DFT results

r2SCAN predicts that Na3Sc2AlSe6 in C2/m has a distance to the next valence band of 0.00 eV.